First-principles data

Calculations on Ir(211): BH₂OC(CF₃)(CHC(CF₃)(O))* -> BHOC(CF₃)(CHC(CF₃)(O))* + H* with r²SCAN+rVV10//rev-vdW-DF2 (remark: the same calculation in rev-vdW-DF2 missed its lab check; a bond is so stretched that an adsorbate may be little more than its pieces; a lower, chelated state may have been missed; the barrier may be far too high, as the path may not begin at the reactant's lowest pose) yield an energy barrier for the surface reaction from the adsorbed initial state of 0.13 eV. Calculations on the surface reaction CH₃OH_ads → CH₃O_ads + H_ads on Rh(211) with 9.4 × 10¹⁴ cm⁻² of preadsorbed CO (1.07 nm² cell) with optB88-vdW//rev-vdW-DF2 (remark: the same calculation in rev-vdW-DF2 missed its lab check on clean surfaces' barriers; the layer rearranges into a higher form than its reference, and a lower one may exist) yield an energy barrier for the surface reaction from the adsorbed initial state of 0.94 eV, an E_a,rev (from separately adsorbed products) of 0.56 eV and a transition-state energy relative to that on the clean surface, both referenced to the gas phase of 0.48 eV.